α-cristobalite SiO2(101) surface with 4.9 single silanol groups per nm², loss peak (mostly the O-H stretch of weakly hydrogen-bonded OH bonded to Si) in the infrared difference spectrum (after less before, reacting groups only, field normal to the surface, 20 cm-1 line width) of the step O-SiMe3* + Si2Cl6 → O-Si(SiCl3)Cl2* + SiMe3Cl (earlier: SiMe3(NMe2) binds at O-H and loses NMe2 as HNMe2; SiCl3 = trichlorosilyl), cell area 1.6 nm² by r²SCAN+rVV10 (remark: such values missed their lab check in r2SCAN+rVV10; the product may have lower forms) -> band position (harmonic approximation) 3692 cm^-1